Simulation summary

Q: What does HSE give for a K_{Sr} center (10-fold site) in AlSr₃O₄F [I4/mcm] (1-in-12 replacement) (remark: doubtful: it includes the strain energy of another functional's geometry)?
A: The substitution energy is 4.6 eV.

Task: estimate the SevenNet-l3i5 (machine-learned potential) result for a Mo_{W} center in WTa₂Hf₂C₅ [R3̄m] (1-in-4 replacement).
Answer: substitution energy -0.4 eV

Q: What does OFR2 give for Ga substituting for Al (next to 2 Al and 6 Au) in La2Au7Al3 [P2/m] (1 in 6) (remark: doubtful: it includes the strain energy of another functional's geometry)?
A: The substitution energy is 0.3 eV.

Task: estimate the r²SCAN result for a Nb_{Ti} center in Heusler AlCu₂Ti (1-in-8 replacement).
Answer: substitution energy 0.9 eV

Task: estimate the PET-MAD-S 1.6 (machine-learned potential) result for a Pb_{In} center in InRbAs [C2/m] (1-in-12 replacement).
Answer: substitution energy 0.8 eV

Task: estimate the HSE result for an O_{H} center (site 1 of 3) in Rb₄FrH₅ [Immm] (1-in-15 replacement).
Answer: substitution energy -1.1 eV

Q: What does r²SCAN give for Ge substituting for P in Zn3PBrI2 [Pm] (1 in 4)?
A: The substitution energy is 2.3 eV.

Task: estimate the optB88-vdW result for Sc substituting for Zr in ZrZn3 [P63/mmc] (1 in 6) (remark: doubtful: it includes the strain energy of another functional's geometry).
Answer: substitution energy -0.2 eV

Q: What does r2SCAN+D3(BJ) give for a Rh_{Hf} center in HfSe₃ [P2₁/m] (1-in-8 replacement)?
A: The substitution energy is 5.0 eV.

Task: estimate the HSE result for a Se_{P} center (next to 2 Ga and 2 In) in Ga₅In₃P₂Sb₆ [Pmm2] (1-in-4 replacement) (remark: doubtful: it includes the strain energy of another functional's geometry).
Answer: substitution energy -0.1 eV

Q: What does N12 give for an In_{Hg} center in GaHg₂AgSe₄ [I4̄2m] (1-in-8 replacement)?
A: The substitution energy is -0.2 eV.

Task: estimate the PET-MAD-S 1.6+D3(BJ) (machine-learned potential) result for an As_{P} center in ZnKP [P6₃/mmc] (1-in-8 replacement).
Answer: substitution energy 0.0 eV

Task: estimate the GGA-PBEsol result for a Sb_{Se} center (site 1 of 4) in Zn₃SSe₂ [Cm] (1-in-12 replacement).
Answer: substitution energy 2.6 eV

Q: What does OFR2 give for an Ir_{Sb} center (3-fold site) in Sb₄Te₃ [R3̄m] (1-in-16 replacement) (remark: doubtful: it includes the strain energy of another functional's geometry)?
A: The substitution energy is 0.7 eV.

Q: What does BEEF-vdW give for Ag substituting for Si in Zn2SiO4 [I-42d] (1 in 8) (remark: doubtful: it includes the strain energy of another functional's geometry)?
A: The substitution energy is 11.6 eV.

Q: What does vdW-DF3-opt1 give for a Sc_{Ti} center in Ir₇Ti₄Si₆ [Im3̄m] (1-in-8 replacement) (remark: doubtful: it includes the strain energy of another functional's geometry)?
A: The substitution energy is -1.1 eV.